{"compound": "Hf2ZrPtS8", "space_group": "C2/m", "method": "PBEsol", "remark": "doubtful", "direction-averaged optical dielectric constant": 10.88, "direction-averaged n(0)": 3.299}
{"compound": "Li2LaLuTe4", "space_group": "P2/m, monoclinic", "method": "r2SCAN+D3(BJ)", "direction-averaged optical dielectric constant": 7.305, "direction-averaged n(0)": 2.703}
{"compound": "K2TeSOF4", "space_group": "Cm, monoclinic", "system": "in the unit cell of Rb2TeSOF4", "method": "PBEsol", "direction-averaged optical dielectric constant": 2.535, "direction-averaged n(0)": 1.592}
{"compound": "CdHfO3", "space_group": "Cmcm, orthorhombic", "method": "r2SCAN", "direction-averaged optical dielectric constant": 4.717, "direction-averaged n(0)": 2.172}
{"compound": "Na2PbHgCl6", "space_group": "R3, rhombohedral", "system": "+1.5% axial strain in the [1-100] direction", "method": "SOGGA", "direction-averaged optical dielectric constant": 3.860, "direction-averaged n(0)": 1.965}
{"compound": "Rb2LaYTe4", "space_group": "P2/m, monoclinic", "method": "PBEsol", "direction-averaged optical dielectric constant": 6.535, "direction-averaged n(0)": 2.556}
{"compound": "AlSiS3", "space_group": "P-31m, trigonal", "method": "SOGGA", "direction-averaged optical dielectric constant": 6.255, "direction-averaged n(0)": 2.501, "optical birefringence (extraordinary minus ordinary)": -0.671}
{"compound": "Ba2Se3", "space_group": "P-1, triclinic", "method": "PBEsol", "direction-averaged optical dielectric constant": 7.297, "direction-averaged n(0)": 2.701}